First-principles data

| compound | symmetry | case | theory | remark | result | experiment |
|---|---|---|---|---|---|---|
| YTa2N4 | Cmcm | neutral C interstitial, 42-atom cell | r2SCAN+SOC | - | density of states N(E) averaged over approximately E<sub>F</sub> ± 0.4 eV 0.023 states/eV per atom | - |
| Zn<sub>3</sub>Cd<sub>2</sub>O<sub>5</sub> | Imm2 | gallium-for-cadmium substitution, 1 in 6 | r2SCAN | - | substitutional energy -1.58 eV | - |
| FeYSi(1 0 0) | P4/nmm | 10.0 Å film | BEEF-vdW | - | workfunction 3.71 eV | - |
| MnS2 | P-3m1 | sheet, 1 layer | SCAN+rVV10 | - | net magnetic moment μ 1.00 μ_B/atom | - |
| LaB3O6 | C2/c | Se substituting for O (site 1 of 3), 1 in 36 | r2SCAN | - | substitutional energy 5.82 eV | - |
| tantalum pentoxide | Pmmn | arsenic-for-oxygen substitution (site 1 of 3), 5% As | HISS | - | calculated width of the largest electronic gap close to E<sub>F</sub> 2.105 eV; calculated highest occupied to lowest unoccupied eigenvalue gap 2.105 eV; total magnetic moment per cell 1 Bohr magnetons; largest atomic spin magnetic moment 0.469 Bohr magnetons | undoped Ta2O5 (phase not stated): band gap 4.0 eV (approximate) |
| ilmenite NiTiO3 | R-3 | Zr substituting for Ni, 1 in 8 | PBEsol | not the ground state | total magnetic moment per cell 12 Bohr magnetons; largest atomic spin magnetic moment 1.407 Bohr magnetons | - |
| Tl<sub>2</sub>Pd | I4/mcm | lithium-for-palladium substitution, 1 in 8 | r2SCAN | - | lattice parameter a 6.800 Å; c 5.878 Å; average nearest-neighbor distance at the 10-coordinate dopant site 2.939 Å; relative change in volume per atom 0.492 % | - |
| magnesium sesquicarbide | P2<sub>1</sub>/c | chlorine-for-carbon substitution (2-fold site), 1 in 18 | PBEsol | - | calculated highest occupied to lowest unoccupied eigenvalue gap 0.242 eV | - |
| GaAgScLa | F-43m | neutral silver monovacancy, 32-atom cell, from the pure elements | MACE-MPA-0 (machine-learned potential) | - | formation energy 0.76 eV | - |
| SnGe2Si9 | R3 | N substituting for Ge (site 2 of 2), 1 in 8 | PBEsol | doubtful | total magnetic moment per cell 0.487 Bohr magnetons; largest atomic spin magnetic moment 0.093 Bohr magnetons | - |
| GaMg<sub>2</sub>SbN<sub>4</sub> | Pmn2<sub>1</sub> | cobalt-for-gallium substitution, 1 in 4 | PBEsol+U | - | total magnetic moment per cell 4 Bohr magnetons; largest atomic spin magnetic moment 2.836 Bohr magnetons | - |